formula	system	method	result
gaseous Zr(O)H	name: hydridooxozirconium	ωB97M-V//ωB97X-D3(BJ)	Zr 5s component of the MO hosting the attached electron after geometry relaxation of the anion 57 %; Zr 4d component of the MO hosting the attached electron after geometry relaxation of the anion 24 %; residual weight of the relaxed anion's extra-electron orbital after projecting out the occupied free-atom shells 14 %; RMS radius of the excess-electron orbital in the relaxed anion 2.3 Å
gaseous Zr(OMe)3	name: trimethoxozirconium	ωB97M-V//ωB97X-D3(BJ)	Zr 5s component of the MO hosting the attached electron after geometry relaxation of the anion 46 %; Zr 4d component of the MO hosting the attached electron after geometry relaxation of the anion 45 %; residual weight of the relaxed anion's extra-electron orbital after projecting out the occupied free-atom shells 7 %; RMS radius of the excess-electron orbital in the relaxed anion 2.5 Å
gaseous ZrH	name: zirconium monohydride	ωB97M-V//ωB97X-D3(BJ)	Zr 5s component of the MO hosting the attached electron after geometry relaxation of the anion 70 %; Zr 4d component of the MO hosting the attached electron after geometry relaxation of the anion 7 %; H 1s component of the MO hosting the attached electron after geometry relaxation of the anion 6 %; residual weight of the relaxed anion's extra-electron orbital after projecting out the occupied free-atom shells 18 %; RMS radius of the excess-electron orbital in the relaxed anion 2.8 Å
gaseous ZrCl(OMe)	name: chloro(methoxo)zirconium	ωB97M-V//ωB97X-D3(BJ)	Zr 5s component of the MO hosting the attached electron after geometry relaxation of the anion 67 %; Zr 4d component of the MO hosting the attached electron after geometry relaxation of the anion 27 %; residual weight of the relaxed anion's extra-electron orbital after projecting out the occupied free-atom shells 5 %; RMS radius of the excess-electron orbital in the relaxed anion 2.4 Å
gaseous ZrO2	name: zirconium dioxide	ωB97M-V//ωB97X-D3(BJ)	Zr 5s component of the MO hosting the attached electron after geometry relaxation of the anion 63 %; Zr 4d component of the MO hosting the attached electron after geometry relaxation of the anion 10 %; residual weight of the relaxed anion's extra-electron orbital after projecting out the occupied free-atom shells 24 %; RMS radius of the excess-electron orbital in the relaxed anion 2.3 Å